First-principles data

| Formula | Symmetry | Theory | Result |
|---|---|---|---|
| FrPbSb | No. 12 | r²SCAN+rVV10 | mean Bader charge (Fr) 0.71 e; mean Bader charge (Pb) 0.11 e; mean Bader charge (Sb) -0.82 e |
| La3Pd7Ga4 | No. 12 | r2SCAN | mean Bader charge (La) 1.55 e; mean Bader charge (Pd) -0.74 e; mean Bader charge (Ga) 0.13 e |
| Zn2GaTaN4 | No. 31 | r2SCAN | mean Bader charge (Zn) 1.13 e; mean Bader charge (Ga) 1.67 e; mean Bader charge (Ta) 2.51 e; mean Bader charge (N) -1.61 e |
| Tm2Zn17 | No. 166 | r2SCAN | mean Bader charge (Tm) 1.56 e; mean Bader charge (Zn) -0.18 e |
| GeSeS | No. 14 | r²SCAN+rVV10 | mean Bader charge (Ge) 1.22 e; mean Bader charge (Se) -0.50 e; mean Bader charge (S) -0.72 e |
| Sc5Co2Te | I4/mcm | r2SCAN | mean Bader charge (Sc) 1.28 e; mean Bader charge (Co) -2.29 e; mean Bader charge (Te) -1.82 e |
| Rb3NbPoSe3 | No. 160 | r²SCAN+rVV10 | mean Bader charge (Rb) 0.79 e; mean Bader charge (Nb) 1.62 e; mean Bader charge (Po) -0.99 e; mean Bader charge (Se) -1.01 e |
| Nb4AlC2 | No. 63 | r2SCAN | mean Bader charge (Nb) 1.00 e; mean Bader charge (Al) -0.25 e; mean Bader charge (C) -1.88 e |
| BaIn2Te2Se2 | No. 66 | r²SCAN+rVV10 | mean Bader charge (Ba) 1.47 e; mean Bader charge (In) 0.98 e; mean Bader charge (Te) -0.77 e; mean Bader charge (Se) -0.95 e |
| Na4CdH6 | No. 9 | r2SCAN | mean Bader charge (Na) 0.84 e; mean Bader charge (Cd) 0.45 e; mean Bader charge (H) -0.64 e |
| C13H22B2N2Zn | No. 2 | r²SCAN+rVV10 | mean Bader charge (N) -1.36 e; mean Bader charge (H) -0.18 e; mean Bader charge (Zn) 1.17 e; mean Bader charge (B) 1.77 e; mean Bader charge (C) 0.16 e |
| Ti12ZnGa3 | No. 123 | r2SCAN | mean Bader charge (Ti) 0.56 e; mean Bader charge (Zn) -1.58 e; mean Bader charge (Ga) -1.70 e |
| AuIr2Te4 | No. 227 | r²SCAN+rVV10 | mean Bader charge (Au) -0.31 e; mean Bader charge (Ir) -0.38 e; mean Bader charge (Te) 0.27 e |
| RbPBr3 | No. 2 | r²SCAN+rVV10 | mean Bader charge (Rb) 0.84 e; mean Bader charge (P) 0.61 e; mean Bader charge (Br) -0.48 e |
| Ba2Pd5Ag5 | No. 47 | r2SCAN | mean Bader charge (Ba) 1.34 e; mean Bader charge (Pd) -0.41 e; mean Bader charge (Ag) -0.13 e |
| Zr3TiIn | Cmcm | r2SCAN | mean Bader charge (Zr) 0.33 e; mean Bader charge (Ti) 0.27 e; mean Bader charge (In) -1.28 e |
| Rb3CePu2S6 | No. 12 | r²SCAN+rVV10 | mean Bader charge (Rb) 0.80 e; mean Bader charge (Ce) 1.87 e; mean Bader charge (Pu) 1.84 e; mean Bader charge (S) -1.32 e |
| SrZrAs2 | No. 166 | r²SCAN+rVV10 | mean Bader charge (Sr) 1.38 e; mean Bader charge (Zr) 1.84 e; mean Bader charge (As) -1.61 e |
| Cs3Ce2ScTe6 | No. 12 | r²SCAN+rVV10 | mean Bader charge (Cs) 0.75 e; mean Bader charge (Ce) 1.71 e; mean Bader charge (Sc) 1.74 e; mean Bader charge (Te) -1.24 e |
| C2H12B2N2 | No. 14 | r²SCAN+rVV10 | mean Bader charge (C) -0.27 e; mean Bader charge (H) -0.07 e; mean Bader charge (B) 1.97 e; mean Bader charge (N) -1.28 e |
| Ag5CuF8 | No. 82 | r²SCAN+U | mean Bader charge (Ag) 0.87 e; mean Bader charge (Cu) 1.40 e; mean Bader charge (F) -0.72 e |
| CrFe2GaN | C2/m | r2SCAN | mean Bader charge (Cr) 0.86 e; mean Bader charge (Fe) 0.53 e; mean Bader charge (Ga) -0.34 e; mean Bader charge (N) -1.58 e |
| PbGa2ZrCl8 | No. 10 | r²SCAN+rVV10 | mean Bader charge (Pb) 1.36 e; mean Bader charge (Ga) 0.78 e; mean Bader charge (Zr) 2.43 e; mean Bader charge (Cl) -0.67 e |
| LaNi2Al | Pmma | r2SCAN | mean Bader charge (La) 1.30 e; mean Bader charge (Ni) -0.92 e; mean Bader charge (Al) 0.53 e |